DFT results

Within rev-vdW-DF2, cyclo[CH2CH2CH2CHCHCH] adsorbed on Si-terminated hexagonal MoSi2(10-11) is found to have a nearest surface Si distance from adsorbate C of 1.95 angstrom and a max. C-C bond length (adsorbate) of 1.54 angstrom.